- LaPt3Se4 (space group Pm-3n): r2SCAN+rVV10 B0 112 GPa
- Mn5O18Ti4 (space group P-1, triclinic): DFT-r2SCAN B0 178 GPa
- BBeGaSe4 (space group I-4, tetragonal): r2SCAN+rVV10 B0 65 GPa
- Cu5CoGa2S8 (space group I-4m2): DFT-r2SCAN B0 86 GPa